crystal & system & method & remark & result \\
\hline
bare Al(111) & ordered monolayer of the phosphonic acid C7H9O3P (R-PO(OH)2 → RPO3H* + ½ H2, R = benzyl), 3.63 molecules per nm², 1 per cell & optB88-vdW on rev-vdW-DF2 geometries & this kind of calculation missed its lab check; such changes were mostly too negative; noisy by about 0.05 eV; a thicker slab binds a little more weakly & work function change upon coating -1.46 eV \\
thermal atomic layer deposition of Rh on Rh(100) from Rh(CH2CHCH2)3 and H2O, with Rh(CH2CHCH2)3 dosed first & doses: 10 Pa for 2 s then 100 Pa for 10 s, with 5 s purges & a mean-field microkinetic model on optB88-vdW//rev-vdW-DF2 (worse than guessing on published processes) & this model missed its lab check; the precursor already loosens a ligand as it lands; the model has no sink for the precursor's carbon, so any that stays limits growth; saturation is unsure, as dense layers rebuild the surface & ALD window start temperature (temperature scan 50 to 400 °C) 225 °C \\
reconstruction of the clean β-phase Ga2O3 (010) face, with 10.2 O removed per nm² and 2 F put in place of each & reaction O(surface) + 2 HF(g) → 2 F(surface) + H2O(g), 1.37 nm^2 surface supercell & HSE06//r2SCAN+rVV10 & not checked against measurements; a rebuilt layer, which a real surface needn't reach & mean energy change of the reaction on going from 7.3 nm⁻² to this coverage -0.57 eV \\
amorphous HfO2 bearing 6.7 fluorine atoms per square nanometer & Si atom (bonded to N and 3 C; one of 2 alike) of intact adsorbed SiMe3(NHSiMe3), 0.84 nm⁻² coverage & r2SCAN ΔSCF on r2SCAN+rVV10 geometries & its lab check passed, but had no case like this; one small patch, and a learned potential made the glass; the surface is metastable, as it has a lower form & EB(Si 2p3/2) (adsorbate-free surface E_vac = 0, calibrated to one experimental line) 106.33 eV \\